| crystal | symmetry | system | method | remark | result |
|---|---|---|---|---|---|
| (001)-oriented Fe₃MnO₅ surface | Cmcm, #63 | O-terminated, with Fe beneath, from the bulk band edges | HSE06 hybrid DFT | - | electron affinity (EA) 3.8 eV |
| ordered Mg₀.₅Hg₀.₅S | P3m1, #156 | magnesium-site aluminum | r²SCAN with HSE06 band edges | - | (+/0) level relative to the valence band maximum 1.71 eV; (+/0) level's depth below the conduction band minimum 0.02 eV |
| (001)-oriented SnCdAsP surface | I2₁2₁2₁, #24 | terminated by a half-occupied layer of As, with Sn beneath, from the bulk band edges | HSE06 hybrid DFT | - | electron affinity (EA) 4.6 eV |
| Sr2MgSb2 | Cmc21 | Te on Sb's site, site 4a at 0 0.44 0.79, in the growth that favours it most | r²SCAN+rVV10 with HSE06 band edges | - | defect formation energy at mid-gap 0.37 eV |
| (111)-oriented Al₁₆Ru₇Ti₆ surface | Fm3̄m, #225 | terminated by 3 Ti, with 3 Al beneath and, on the other side, terminated by 3 Al, with Al beneath | r2SCAN meta-GGA | - | averaged surface energy E_surf 1.85 J m-2; mean tensile surface stress averaged over in-plane directions 1.4 N/m |
| (011)-oriented Sc₅AsS₄ surface | Immm, #71 | S-terminated, with Sc, S, Sc, S, Sc and S beneath | r2SCAN meta-GGA | - | WF 3.6 eV |
| CuBi₂KS₄ | Cmc2₁, #36 | potassium vacancy defect, under the most favorable growth conditions for the defect | r²SCAN with HSE06 band edges | further charges may be stable | defect formation energy of the 0 charge state for EF at the valence band edge 1.22 eV; defect formation energy of the -1 charge state for EF at the valence band edge 1.42 eV |
| cubic Y₂O₃ | - | defect pair of an yttrium vacancy defect and yttrium-site zirconium | HSE06 hybrid DFT | the host may rearrange around Zr_Y–v_Y(+2); the host may rearrange around v_Y(+2); a lower state of v_Y(+2) may be missing | binding energy Eb (Fermi level at the host's own trapped hole's level, positive means attraction) -0.44 eV |
| CaMg(AsO4)F | C2/c | S on F's site | HSE06 hybrid DFT | further charges may be stable | (3+/+) level relative to the valence band maximum 2.36 eV; (3+/+) level's depth below the conduction band minimum 3.96 eV; (+/0) level relative to the valence band maximum 3.18 eV; (+/0) level's depth below the conduction band minimum 3.13 eV; (0/-) level relative to the valence band maximum 3.97 eV; (0/-) level's depth below the conduction band minimum 2.35 eV |
| (100)-oriented Ag₃SbO₄ surface | P4₁22, #91 | Ag-terminated, with 2 O beneath, from the bulk band edges | r2SCAN meta-GGA | - | electron affinity (EA) 5.4 eV |
| Rb3Sb2Br9 | P-3m1 | (10-11) surface, ending in half a plane of Br over RbBr, from the bulk band edges | r²SCAN+rVV10 | - | ionisation energy 5.6 eV |
| Al₄NiMg | Pmma, #51 | Al_Mg + Mg_Al antisite pair, charge: 0 | r2SCAN meta-GGA | - | energy cost of swapping two nearby atoms 0.76 eV |
| (101)-oriented Ruddlesden-Popper Al₂La₂SrO₇ surface | I4/mmm, #139 | terminated by a half-occupied layer of Sr, with O beneath, from the bulk band edges | HSE06 hybrid DFT | - | electron affinity (EA) 0.1 eV |
| BaRu2O6 | P-31m | (11-20) surface, ending in 2 O over O | r2SCAN meta-GGA | - | specific surface energy 0.9 J m-2 |
| GeIr2Se5 | P2/m | - | r²SCAN+rVV10 | - | area-normalized exfoliation energy 19.2 meV/Å²; E_exfol/atom 34 meV per atom; ionisation energy I of the free-standing layer 6.25 eV |
| MoNbS₄ | Pm, #6 | - | HSE06 hybrid DFT | - | calculated monolayer band gap 0.71 eV |
| (101̄4)-oriented MoCrF₆ surface | R3̄, #148 | F-terminated, with F and CrMoF₂ beneath, from the bulk band edges | HSE06 hybrid DFT | - | ionisation energy 6.9 eV |
| Ag2Al2Te3S | C2 | (001) surface, ending in Ag over Te, from the bulk band edges | HSE06 hybrid DFT | - | ionisation energy 5.7 eV |
| Sc₀.₇₅Ti₀.₂₅Pd₂In | Fm3̄m, #225 | substitutionally disordered alloy | r2SCAN meta-GGA | - | mean nearest-neighbour Sc–Pd distance 2.84 Å; mean nearest-neighbour Ti–Pd distance 2.75 Å |
| (001)-oriented AlSc₅ surface | Cmmm, #65 | terminated by 3 Sc, with Sc₂Al beneath and, on the other side, Sc₂Al-terminated, with 3 Sc beneath | r2SCAN meta-GGA | - | averaged surface energy E_surf 1.25 J m-2; mean tensile surface stress averaged over in-plane directions 1.1 N/m |
| (110)-oriented Ni₃Y₂Si₅ surface | Ibam, #72 | Si-terminated, with 2 Ni beneath and, on the other side, Y-terminated, with 2 Si beneath | r2SCAN meta-GGA | - | averaged surface energy E_surf 1.71 J m-2; mean tensile surface stress averaged over in-plane directions 1.1 N/m |
| In₂SrSe₄ | Fddd, #70 | strontium-site lanthanum, site 8a: 0.12 0.12 0.12 | r²SCAN+rVV10 with HSE06 band edges | further charges may be stable | unpaired-electron count n_unp at a net charge of +1 0.00; unpaired-electron count n_unp at a net charge of 0 1 |
| Ni₀.₀₈₃Mg₀.₉₁₇Ta₂O₆ | P4₂/mnm, #136 | substitutionally disordered alloy | r²SCAN+U | - | ΔHf -3.2 eV/atom |
| (110)-oriented Mn₂ZnTe₄ surface | Fd3̄m, #227 | Te-terminated, with Mn beneath | r²SCAN+rVV10 | - | WF 5.1 eV |
| ScKGe₂Br₈ | P1̄, #2 | - | r²SCAN+rVV10 | - | exfoliation energy without layer relaxation 18.5 meV/Å²; interlayer d-spacing of the bulk 7.34 Å; minimum interatomic separation between neighbouring layers 3.30 Å |
| (101̄0)-oriented Nb₆Ba₃Si₄O₂₆ surface | P6̄2m, #189 | terminated by 2 O, with Ba beneath | r2SCAN meta-GGA | - | specific surface energy 1.1 J m-2 |
| CsK2Sb | Fm-3m | Te on Sb's site | r²SCAN+rVV10 with HSE06 band edges | further charges may be stable | (+/0) level relative to the valence band maximum 1.76 eV; (+/0) level's depth below the conduction band minimum 0.01 eV |
| Gd0.25Y0.75VO3 | Pnma | random alloy | r²SCAN+U | - | V/N 11 Å³ per atom |
| (001)-oriented CaN surface | C2/m, #12 | Ca-terminated, with N beneath, from the bulk band edges | HSE06 hybrid DFT | - | electron affinity (EA) 0.8 eV |
| Nb₃ZrC₄ | R3̄m, #166 | - | r2SCAN meta-GGA | - | NN Nb–C separation 2.25 Å; NN Zr–C separation 2.32 Å |
| (011)-oriented AlCuSeS surface | I2₁2₁2₁, #24 | Se-terminated, with Al beneath and, on the other side, Cu-terminated, with S beneath | r2SCAN meta-GGA | - | averaged surface energy E_surf 0.55 J m-2; mean tensile surface stress averaged over in-plane directions -0.2 N/m |
| (001)-oriented FeSrF₅ surface | P2₁/c, #14 | F-terminated, with F and F beneath | r²SCAN+U | - | Fe magnetic moment (topmost sites, within atomic spheres) 3.91 Bohr magnetons |